First-principles data

compound; space group; case; theory; result
monoclinic Os3NiSb3As5; Pm; (001) in-plane biaxial strain of -3%; PET-OMat-S (machine-learned potential); mean atomic volume 18 Å³/atom
monoclinic Na2ZnHfO4; C2/m; -; PBE0; computed bandgap 5.4 eV
In2Ga2AlAs5; R3m; -2% uniaxial strain along [1-100]; DFT-PBE; mean lateral strain ε_lat 0.514 %
monoclinic CdZnW2O8; P2; (001) in-plane biaxial strain of -2%; DFT-PBEsol; mean atomic volume 12 Å³/atom